First-principles data

Q: What does DFT-PBEsol give for NiPt₆In (P4/mmm)?
A: The formation energy per atom is -0.2 eV atom⁻¹.

Q: What does DFT-PBEsol give for Co6NiTa2Si2 (P3m1)?
A: The volume per atom is 12 Å^3/atom.

Q: What does rVV10 give for C2H8Cl2N4S2Zn (P-1) (remark: doubtful)?
A: The electron effective mass m* is 4.86 m0.

Q: What does DFT-PBEsol give for HfNbW₂Si₂ (Amm2)?
A: The DOS within ~0.2 eV of EF is 0.422 states/eV per atom.

Q: What does DFT-HSE06 give for Rb2PbS2 (Ibam)?
A: The formation energy per atom is -0.9 eV atom⁻¹.

Task: estimate the r²SCAN+rVV10 result for Hf₄Ru₃Zn (P4/mmm).
Answer: DOS within ~0.2 eV of EF 0.220 states/eV per atom

Task: estimate the GW (G₀W₀@PBE) result for SiAsS₃ (C2/m).
Answer: calculated band gap 2.5 eV

Task: estimate the r²SCAN+rVV10 result for Ca₂MnO₃ (Immm).
Answer: net magnetic moment μ 0.0 μB/atom

Q: What does DFT-PBEsol give for IrSiP (Pmn21) (-0.75% biaxial strain in the (010) plane)?
A: The strain energy is 1.989 meV/atom and the avg. in-plane stress (+ = tension) is -2.806 GPa.

Task: estimate the DFT-r2SCAN result for Sc₄ZrLi₅ (P4/mmm).
Answer: bulk elastic modulus 40 GPa

Q: What does DFT-r2SCAN give for AuSbSe (C2/m)?
A: The DOS within ~0.2 eV of EF is 0.194 states/eV per atom.

Task: estimate the PET-OMat-S (machine-learned potential) result for MnBPb (P21/m) (remark: without LO-TO splitting).
Answer: top zone-centre optical mode 988 cm-1

Q: What does DFT-PBEsol give for Ir₂Ni₂Cu₂AlGa₅ (I4mm)?
A: The volume per atom is 13 Å^3/atom.

Task: estimate the DFT-r2SCAN result for Mn₃Co₄Ge (Fmmm).
Answer: calculated band gap 0.0 eV

Task: estimate the DFT-PBEsol result for Pd₄Au₂Ag₃ (C2/m) (remark: doubtful).
Answer: DOS within ~0.2 eV of EF 0.467 states/eV per atom

Task: estimate the DFT-HSE06 result for HfPo (P63/mmc).
Answer: lowest zone-center optical phonon frequency (negative if imaginary) 74.42 cm-1

Task: estimate the HSE12 result for Hg₂Cd₃S₃Se₂ (Imm2).
Answer: calculated band gap 1.4 eV

Q: What does DFT-PBEsol give for TlAuCdS₂ (P2/c) (remark: doubtful)?
A: The average of the 2 shortest interatomic distances from the Au site is 2.306 Å.

Q: What does DFT-PBEsol give for BiCuO2 (R-3m) (remark: without LO-TO splitting)?
A: The top zone-centre optical mode is 622 cm-1.

Q: What does DFT-PBEsol give for TiFeCoIn (F4̄3m) (keeping the TiFeCoAl lattice)?
A: The net magnetic moment μ is 0.0 μB/atom.

Q: What does PET-OMat-S (machine-learned potential) give for W₄CoRhAl₆ (P3̄m1) (remark: without LO-TO splitting)?
A: The top zone-centre optical mode is 564 cm-1.

Task: estimate the MN15 result for SrAs₂Se₃S (P1) (ordered P1 structure with 36% unlike-atom pairs) (remark: doubtful: it includes the strain energy of another functional's geometry).
Answer: relative energy taking the P1 atomic ordering with 54% unlike-species pairs as zero 22.84 meV/atom

Q: What does BLYP give for Mg2HfZrRh2Ga2 (P-4m2) (remark: doubtful: it includes the strain energy of another functional's geometry)?
A: The formation energy per atom is -0.5 eV atom⁻¹.

Q: What does ωB97X give for Sr₂TeSeV₄O₁₆ (C2/m) (uniaxial strain ε = +1.5% along [100])?
A: The calculated band gap is 7.2 eV.

Q: What does DFT-r2SCAN give for SnGeSi (P3̄m1)?
A: The formation energy per atom is 0.2 eV atom⁻¹.

Q: What does DFT-PBEsol give for MgScHf (I4mm)?
A: The bulk elastic modulus is 65 GPa.

Task: estimate the MACE-MPA-0 (machine-learned potential) result for LaCoPb (P4/nmm).
Answer: lowest zone-center optical phonon frequency (negative if imaginary) 42.19 cm-1

Task: estimate the WC result for CoCuAs (F4̄3m).
Answer: formation energy per atom 0.1 eV atom⁻¹

Task: estimate the HSE06+D3 result for C₆H₁₀F₆N₂Si (P2/c) (under 8 GPa pressure).
Answer: lattice parameter a 5.159 Å, unit-cell edge length b 10.48 Å, unit-cell parameter c 8.638 Å, mass per unit volume 2.222 g/cc, mean nearest-neighbor separation 1.252 Å and shortest center-to-vertex distance in the C coordination polyhedron 1.074 Å

Q: What does RPA@PBEsol give for FeZn (P4/mmm) (remark: doubtful: it includes the strain energy of another functional's geometry)?
A: The formation energy per atom is 0.0 eV atom⁻¹.

Q: What does DFT-PBEsol give for Ag₂MnGaSe₄ (Fmm2)?
A: The calculated band gap is 0.0 eV.

Q: What does MGGAC give for Si3NbO8 (Cmmm)?
A: The DOS within ~0.4 eV of EF is 0.113 states/eV per atom.